{"compound": "Ba₂NF", "space_group": "R3̄m", "method": "a fit to the RPA's screening (on r2SCAN's bands)", "inverse range of the screening [Å⁻¹]": 1.27}
{"compound": "α-Zn₃V₂O₈", "method": "a fit to the RPA's screening (on r2SCAN's bands)", "inverse range of the screening [Å⁻¹]": 1.42}
{"compound": "Ag2HgGeSe2S2", "space_group": "C2", "method": "a fit to the RPA's screening (on r2SCAN's bands)", "inverse range of the screening [Å⁻¹]": 1.21}
{"compound": "Hg₃BeTe₄", "space_group": "P4̄3m", "method": "a fit to the RPA's screening (on r2SCAN's bands)", "inverse range of the screening [Å⁻¹]": 1.14}